Calculated properties

| Formula | Space group | System | Functional | Remark | Result | experiment |
|---|---|---|---|---|---|---|
| antifluorite magnesium methanide (1 1 0) surface | - | slab thickness = 15.3 Å | SCAN | - | ionization energy 4.1 eV | - |
| ordered ScIn2Te1.5S2.5 | Pm | - | r2SCAN+D3(BJ) | - | volume 28 Å³/atom | - |
| Ti4Mo | I4/m | (100) surface, 10.7 Å film | DFT-r2SCAN | - | density of states within about 0.2 eV of the Fermi level 1.491 states/eV per atom | - |
| ZrPtGe | P6_3mc | - | DFT-r2SCAN | - | formation energy -1.0 eV/atom | - |
| LaZnSi (11-20) surface | P-6m2 | slab thickness = 10.4 Å | AM05 | doubtful: it includes the strain energy of another functional's geometry | surface energy 1.5 J/m2 | - |
| BaZn3Al4 | P4/mmm | Si substituting for Al, 1 in 16 | SevenNet-0 (machine-learned potential) | - | substitution energy 0.2 eV | - |
| CaPt2AlGe (1 0 0) surface | P4/nmm | slab thickness = 4.1 Å | DFT-r2SCAN | - | work function 3.6 eV | - |
| Pb3SSeTe | C2/m | - | DFT-PBEsol | without LO-TO splitting | highest zone-center phonon frequency 187 cm-1 | - |
| VFe2Pt6 | Fmmm | - | DFT-PBEsol | doubtful | volume 14 Å³/atom | - |
| ordered Sn0.25Ge0.6875Si0.0625 | P3m1 | neutral Sn monovacancy (site 2 of 4), 48-atom supercell, elemental reference states | DFT-r2SCAN | - | formation energy -0.2 eV | - |
| Pb4SnS3Se2 | Cm | Cl substituting for Se (next to 6 Pb), 1 out of 6 | DFT-r2SCAN | - | substitution energy -0.2 eV | - |
| WCo3Ni4 | I4/mmm | Pd substituting for Co (next to 4 Co and 8 Ni), 1 out of 12 | r2SCAN+rVV10 | doubtful: it includes the strain energy of another functional's geometry | substitution energy 0.2 eV | - |
| V2Ti2O7 (0 1 0) surface | P-1 | slab thickness = 5.0 Å | DFT-PBEsol | - | surface energy 0.8 J/m2 | - |
| TiNbMo4 | Cmmm | - | DFT-r2SCAN | - | density of states within about 0.2 eV of the Fermi level 0.560 states/eV per atom | - |
| Hf6InN | R-3 | - | HISS | - | calculated band gap 0.0 eV | - |
| fcc nickel (1 1 1) surface | - | slab thickness = 6.0 Å | DFT-PBEsol | - | surface energy 2.3 J/m2 | Ni (Fm-3m): mean surface energy = 1.9 J/m² |